aniline adsorbed on fluorinated monoclinic HfO2(-111), with 18.3 F per nm², coverage 0.76 per nm², intact by r²SCAN+rVV10 (remark: the surface is metastable, as it has a lower form; a bond of the surface opens) => closest bonding distance of adsorbate N to surface Hf 2.36 Å, shortest N-H···F hydrogen bond length, from adsorbate H to acceptor F 2.02 Å, largest change in carbon-nitrogen bond length on adsorption 0.065 Å, largest change in nitrogen-hydrogen bond length on adsorption 0.017 Å, maximum adsorption-induced C–C bond length change -0.010 Å